Computed values

Experiment gives InN (P63mc) an electron affinity of 5.8 eV (approximate value). The (110) facet of InN (indium nitride) (#216) (slab thickness = 10.6 Å) was studied in HSE06, where its conduction band minimum below the vacuum level equals 4.73 eV.
zinc-blende SiGe (110) (#216) (H-passivated thin film, t = 9.8 Å) was studied in PBE, where its conduction band minimum below the vacuum level equals 3.44 eV.
Within PBE+D3(BJ), a sheet of PbSn3O4 (Amm2) (2 layers) (remark: doubtful) is found to have a conduction band minimum below the vacuum level of 3.87 eV.
Measurements on PbS (Fm-3m) find an electron affinity of 4.6 eV (300 K). The (110) facet of galena (lead sulfide) (#225) (slab thickness = 12.5 Å) was studied in HSE06, where its conduction band minimum below the vacuum level equals 3.27 eV.
Within PBE, Cd$_{3}$ZnSe$_{2}$Te$_{2}$ (010) (#8) (slab thickness = 6.6 Å) is found to have a conduction band minimum below the vacuum level of 3.95 eV.
Within HSE06@PBE, GaAlO$_{3}$ (11-20) (#161) (slab thickness = 7.3 Å) is found to have a conduction band minimum below the vacuum level of 4.41 eV.
Within PBEsol, a free-standing 2D crystal of Sn$_{2}$Ge$_{2}$TeSe$_{3}$ (remark: doubtful) is found to have a conduction band minimum below the vacuum level of 3.42 eV.
TaNbAsP (010) (#44) (slab thickness = 3.4 Å) was studied in PBEsol, where its conduction band minimum below the vacuum level equals 4.82 eV.
Within HSE06, a free-standing 2D crystal of BiInSe$_{3}$ is found to have a conduction band minimum below the vacuum level of 4.97 eV.
Within PBE, InAl$_{2}$P$_{3}$ (11-20) (#156) (slab thickness = 4.0 Å) is found to have a conduction band minimum below the vacuum level of 3.70 eV.
Within PBE, a free-standing 2D crystal of TlGaSSe (remark: doubtful) is found to have a conduction band minimum below the vacuum level of 4.85 eV.
Experimentally, Y2O3 (Ia-3) has an electron affinity of 1.84 eV. The (0001) surface of A-type Y2O3 (P-3m1) (5.8 Å film) was studied in HSEsol, where its conduction band minimum below the vacuum level equals 2.14 eV.
The (110) surface of chalcopyrite MgSiN2 (I-42d) (6.5 Å film) was studied in HSE06@PBE, where its conduction band minimum below the vacuum level equals 2.51 eV.
Within HSE06@PBE, AlGaAs$_{2}$ (100) (#115) (slab thickness = 10.2 Å) is found to have a conduction band minimum below the vacuum level of 4.08 eV.
vacancy-ordered double perovskite cesium hexachlorotitanate (111) (slab thickness = 11.8 Å) was studied in PBE, where its conduction band minimum below the vacuum level equals 4.27 eV.
Measurements on HgTe (F-43m) find an electron affinity of 5.5 eV. wurtzite mercury telluride (10-10) (slab thickness = 4.0 Å) was studied in HSE03, where its conduction band minimum below the vacuum level equals 3.86 eV.
CdHgSeTe (11-20) (#160) (slab thickness = 6.7 Å) was studied in HSE06+D3(BJ), where its conduction band minimum below the vacuum level equals 4.04 eV.
GeSiO$_{4}$ (001) (#113) (slab thickness = 11.1 Å) was studied in PBEsol, where its conduction band minimum below the vacuum level equals 5.50 eV.
In the lab, HfO2 (phase not stated) shows an electron affinity of 2.7 eV. Within AM05, the (100) facet of HfO$_{2}$ (hafnium oxide) (#29) (slab thickness = 7.8 Å) is found to have a conduction band minimum below the vacuum level of 2.94 eV.
A neutral Se vacancy in a sheet of HfSe2 (under +1% of biaxial strain in its plane, 36-atom cell) was studied in HSE06, where its conduction band minimum below the vacuum level equals 4.61 eV.
The (110) facet of NbP (niobium phosphide) (#109) (slab thickness = 8.2 Å) was studied in revPBE, where its conduction band minimum below the vacuum level equals 3.77 eV.
Within PBE+D3(BJ), the (11-20) surface of Ga2NAs (P3m1) (5.4 Å film) is found to have a conduction band minimum below the vacuum level of 4.50 eV.
The (100) facet of ZrTiO$_{4}$ (zirconium titanate) (#119) (slab thickness = 3.9 Å) was studied in PBE, where its conduction band minimum below the vacuum level equals 3.59 eV.
Within PBE+D3(BJ), a sheet of tetradymite-type Sb2SeTe2 (R-3m) (1 layer) is found to have a conduction band minimum below the vacuum level of 4.21 eV.